{"formula": "Sc4GeBiTe2", "sg": "P2/m", "xc": "BEEF-vdW", "average volume per atom [A^3/atom]": 25.4}